| Crystal | System | Functional | Remark | min. Hf-O bond distance [Å] | Length of the longest hafnium–oxygen bond [Å] | Interatomic distance of the Hf-Cl bond (substrate to adsorbate) [Å] |
|---|---|---|---|---|---|---|
| amorphous HfO2 with 6.7 OH per nm² | surface Hf atom (bonded to 6 O, and to Cl of the adsorbate; 3.1 Å below the adsorbate-free surface's top heavy atom) beside intact adsorbed HfCl4, coverage 0.84 per nm² | r²SCAN+rVV10 | one small patch, and a learned potential made the glass | 2.04 | 2.22 | 2.75 |